Formula; Space group; System; Method; Result
WRu3; Pm-3m; -; MACE-MPA-0 (machine-learned potential); bulk modulus 320 GPa
SnGeSi2O8; P3; under 4 GPa pressure; PET-OMat-S (machine-learned potential); volume 17.0 Å³ per atom
ScAlGaN3; Cm; -; PBEsol; volume 12.0 Å³ per atom
Ti3CN2; P-3m1; -; PBEsol; formation energy -1.64 eV per atom